Q: What does DFT-r2SCAN give for Mg2Au8Sb [C2/m]?
A: The n(Au 5d) per atom summed over filled states is 9.8, the occupied Au 5d band center relative to the Fermi level is -4.64 eV, the n(Sb 5s) per atom summed over filled states is 1.9, the occupied Sb 5s band center relative to the Fermi level is -9.32 eV, the n(Sb 5p) per atom summed over filled states is 3.5 and the occupied Sb 5p band center relative to the Fermi level is -4.03 eV.

Q: What does DFT-r2SCAN give for FeGa2Al6 [P-62m]?
A: The n(Fe 3d) per atom summed over filled states is 7.2, the occupied Fe 3d band center relative to the Fermi level is -1.88 eV, the n(Ga 4s) per atom summed over filled states is 1.1, the occupied Ga 4s band center relative to the Fermi level is -6.46 eV, the n(Ga 4p) per atom summed over filled states is 2.4 and the occupied Ga 4p band center relative to the Fermi level is -3.79 eV.

Task: estimate the r2SCAN+rVV10 result for C12H14O2S [P-1].
Answer: n(S 3p) per atom summed over filled states 2.8 and centre of gravity of the occupied S 3p states with respect to the top of the valence band -4.94 eV

Task: estimate the DFT-r2SCAN result for IrAg2Zn5 [I4/mmm].
Answer: n(Ir 5d) per atom summed over filled states 8.6, occupied Ir 5d band center relative to the Fermi level -2.77 eV, n(Ag 4d) per atom summed over filled states 9.9, occupied Ag 4d band center relative to the Fermi level -5.47 eV, n(Zn 3d) per atom summed over filled states 10 and occupied Zn 3d band center relative to the Fermi level -7.82 eV

Q: What does r2SCAN+U give for Ac2ZnMnO6 [C2/m]?
A: The n(Ac 5f) per atom summed over filled states is 0.4, the centre of gravity of the occupied Ac 5f states with respect to the top of the valence band is -2.35 eV, the n(O 2p) per atom summed over filled states is 4.9 and the centre of gravity of the occupied O 2p states with respect to the top of the valence band is -2.17 eV.

Q: What does DFT-r2SCAN give for ZrAgZn2 [Cmcm]?
A: The n(Zr 4d) per atom summed over filled states is 3.5, the occupied Zr 4d band center relative to the Fermi level is -1.59 eV, the n(Ag 4d) per atom summed over filled states is 9.7, the occupied Ag 4d band center relative to the Fermi level is -5.31 eV, the n(Zn 3d) per atom summed over filled states is 10 and the occupied Zn 3d band center relative to the Fermi level is -7.29 eV.

Q: What does r2SCAN+U give for ZnCr2O(PO4)2 [Pnma]?
A: The n(Zn 3d) per atom summed over filled states is 10, the centre of gravity of the occupied Zn 3d states with respect to the top of the valence band is -6.30 eV, the n(Cr 3d) per atom summed over filled states is 4.0, the centre of gravity of the occupied Cr 3d states with respect to the top of the valence band is -2.86 eV, the n(P 3p) per atom summed over filled states is 1.0 and the centre of gravity of the occupied P 3p states with respect to the top of the valence band is -6.97 eV.

Q: What does DFT-r2SCAN give for LaFeCoB2 [I-4m2]?
A: The n(Co 3d) per atom summed over filled states is 7.8, the occupied Co 3d band center relative to the Fermi level is -2.09 eV, the n(B 2p) per atom summed over filled states is 2.5 and the occupied B 2p band center relative to the Fermi level is -3.06 eV.